First-principles data

crystal	symmetry	case	method	remark	result
4H-SiC	-	point defect Rh_Si, 4H polytype, charge -1, spin 1, on the hexagonal site of Si, about Cs symmetry, nucleus: Si with 4 C at 1.84 to 1.90 Å, 3.1 Å from the atom with the most spin, mean of 2 alike	DD-PBE0 on HSE06 geometries	the ground state is unsure; the isotropic part lacks core polarization	isotropic ²⁹Si hyperfine parameter A_iso -11.5 MHz; b(²⁹Si) (A∥ = a + 2b) -0.58 MHz
added rhodium atom in amorphous silicon oxycarbide with 9% C and no H	-	in charge state +1, mean value across supercells	r2SCAN+rVV10 on r2SCAN geometries	not checked against measurements; the glass is a bond-switching model; an electronic state is unsure	overall barrier to travel 10 Å from the most stable position 1.98 eV
Ni3Si	Pm-3m	vanadium interstitial	r2SCAN	not checked against measurements; it pushes an atom of Ni off its site	solution energy of V relative to bulk V 3.95 eV
bare Mo(110)	-	C atom (bonded to 2 H, N and C; one of 2 alike) of intact adsorbed SiH3(NEt2), coverage 0.89 per nm²	r2SCAN ΔSCF on r2SCAN+rVV10 geometries	its lab check passed, but had no case like this; at best metastable, as a reacted form is lower	C 1s binding energy (referenced to the Fermi level, calibrated to one measured line) 285.55 eV
amorphous oxide with a metal composition of In:Ga:Zn = 1:1:2	-	O atom (bonded to 1 In and 3 Zn; 3.12 Å from the defect) at an O vacancy holding two H (charge +2; as one H on metal and a hydroxyl; the missing O was bonded to 2 In and 2 Zn; nearest metals Zn at 1.9 Å, In at 2.2 Å, In at 2.5 Å, Zn at 2.6 Å and Ga at 3.3 Å)	HSE06 on r2SCAN geometries	such values missed their lab check; a learned potential made the glass	¹⁷O quadrupolar coupling constant C_Q -1.10 MHz
reactant complex of the gas-phase protolysis MgCp2 + CH3OH → Mg(CH3O)Cp + CpH	-	singlet state	ωB97X-D3(BJ)	-	magnesium–carbon distance for the bond that the reaction cleaves 2.30 angstrom; Mayer bond order of the Mg–C bond broken in the reaction 0.99; hydrogen–oxygen distance for the bond that the reaction cleaves 0.99 angstrom; Mayer bond order of the H–O bond broken in the reaction 0.84; Mg–O distance (bond formed in the reaction) 2.03 angstrom; magnesium-oxygen bond order from Mayer analysis for the bond that the reaction forms 0.35
the aqueous reaction H15FSi10 (SMILES F[Si]12[SiH2][SiH]3[SiH2][SiH]([SiH2][SiH]([SiH2]3)[SiH2]1)[SiH2]2) + S(O)2(OH)(OOH) → H15FOSi10 (SMILES F[Si]12O[SiH2][SiH]3[SiH2][SiH]([SiH2][SiH]([SiH2]3)[SiH2]1)[SiH2]2) + H2SO4	-	undissociated molecules at 1 mol/L in pure water, no explicit solvent	ωB97M-V/C-PCM//B3LYP-D4	checked against only a few measurements	ΔG_rxn at 25 °C -523.0 kJ mol⁻¹
amorphous indium gallium oxide with an atomic In:Ga ratio of 1:1	-	In atom (neighbours O at 2.08, 2.10, 2.12, 2.16 and 2.17 Å; nearest metal Ga at 3.26 Å; 1.92 Å from the defect) at an O vacancy (charge +2; the missing O was bonded to 1 In and 2 Ga; nearest metals Ga at 1.8 Å, In at 1.9 Å, Ga at 2.9 Å, Ga at 3.2 Å and In at 3.7 Å)	LAK on r2SCAN geometries	such values missed their lab check, which had only other elements; a learned potential made the glass	¹¹⁵In nuclear quadrupole coupling constant (C_Q) 317 MHz; quadrupolar asymmetry parameter η_Q 0.35